First-principles data

According to r2SCAN+rVV10, SrMnSbAs (Imm2) has a net magnetic moment μ of 0.00 μB per atom.
According to r2SCAN meta-GGA, Nd2O2S (P-3m1) (remark: 4f moments left out) has a net magnetic moment μ of 0.00 μB per atom.
At the r2SCAN+rVV10 level, Tl2Al4Te9 (P-1) shows a net magnetic moment μ of 0.00 μB per atom.
According to r2SCAN meta-GGA, Sr8Fe2O7N2 (C2/m) has a net magnetic moment μ of 0.00 μB per atom.